Calculated properties

DFT-LDA gives a free-standing 2D crystal of MoVS4 (Pmmn, #59) (1 layer) a work function φ of 6.2 eV.

DFT (PBEsol) gives a (1 1 0)-oriented ordered Hf0.5Ti0.5N surface (P4/mmm, #123) (6.6 Å film) a work function φ of 2.5 eV.

DFT (PBEsol) gives a (111) surface slab of PtFe3 (about 8 Å thick, with Au for the outermost Pt) a work function φ of 5.0 eV.

In experiments on CrSi (P213), the work function is 3.47 eV (298 K). DFT (PBE) gives the (001) surface of CrSi (P213) (9.2 Å film) (remark: doubtful) a work function φ of 4.3 eV.